Zr0.6Tm0.4O1.54N0.17 on a silicon substrate by dielectric-dependent PBE0 (remark: a learned potential made the glass; this method failed its lab check; 4f levels left out) -> theoretical band gap of the dielectric 4.985 eV
Zr0.9La0.1O1.95 on a gallium nitride substrate by dielectric-dependent PBE0 (remark: a learned potential made the glass) -> theoretical band gap of the dielectric 5.564 eV
La0.6Nb0.4O1.9 on a gallium nitride substrate by dielectric-dependent PBE0 (remark: a learned potential made the glass) -> theoretical band gap of the dielectric 5.386 eV
Si0.8In0.2O1.9 on an In2AsP substrate by dielectric-dependent PBE0 (remark: a learned potential made the glass; this method failed its lab check) -> theoretical band gap of the dielectric 7.092 eV
B0.6Hf0.4O1.7 on a 1L-MoTe2 substrate by dielectric-dependent PBE0 (remark: a learned potential made the glass; this method failed its lab check) -> theoretical band gap of the dielectric 7.887 eV
amorphous Tb2O3 on monolayer WSe2 by dielectric-dependent PBE0 (remark: a learned potential made the glass; this method failed its lab check; 4f levels left out) -> theoretical band gap of the dielectric 5.158 eV
Al0.7Sm0.3O1.5 on a SiGe substrate by dielectric-dependent PBE0 (remark: a learned potential made the glass; this method failed its lab check; 4f levels left out) -> theoretical band gap of the dielectric 6.583 eV
Si0.7Ca0.3O1.7 on a 4H-SiC substrate by dielectric-dependent PBE0 (remark: a learned potential made the glass) -> theoretical band gap of the dielectric 8.223 eV
amorphous Ta0.8B0.2O2.3 on Si3Ge by dielectric-dependent PBE0 (remark: a learned potential made the glass; this method failed its lab check) -> theoretical band gap of the dielectric 5.848 eV
HfO1.71N0.19 on a gallium nitride substrate by dielectric-dependent PBE0 (remark: a learned potential made the glass) -> theoretical band gap of the dielectric 5.296 eV
Nb0.7B0.3O2.2 on a silicon substrate by dielectric-dependent PBE0 (remark: a learned potential made the glass; this method failed its lab check) -> theoretical band gap of the dielectric 5.450 eV
Ga0.8Si0.2O1.37N0.15 on a gallium nitride substrate by dielectric-dependent PBE0 (remark: a learned potential made the glass) -> theoretical band gap of the dielectric 5.106 eV